DFT results

| Crystal | Case | Functional | Remark | net GPC (Mo, 300 °C) [atoms/nm²] | net GPC (Mo, 400 °C) [atoms/nm²] |
|---|---|---|---|---|---|
| thermal atomic layer deposition of Mo on Mo(110) from MoOF<sub>4</sub> and CH<sub>3</sub>OH, with MoOF<sub>4</sub> dosed first | doses: 10 Pa for 2 s then 100 Pa for 10 s, with 5 s purges | a mean-field microkinetic model on rev-vdW-DF2 (worse than guessing on published processes) | this model missed its lab check; saturation is unsure, as dense layers rebuild the surface; no growth of Mo, with solid C favoured; that may be false, as this functional puts deposition too far uphill | 0.00 | 0.083 |